DFT results

formula  space group  case  method  remark  axial ⁹³Nb hyperfine coupling b (A∥ = a + 2b) [MHz]
monoclinic HfO2  P21/c  F on O's site next to Nb on Hf's site, charge +1, spin 1/2, on the O site with 3 Hf at a mean 2.08 Å, about C1 symmetry, nucleus: Nb with 6 O at 1.99 to 2.21 Å and 1 F at 2.22 Å, part of the defect and with the most spin  PBEsol on HSE06 geometries  transition-metal guests' couplings missed their lab check; the orbital term is left out, and may be large  -101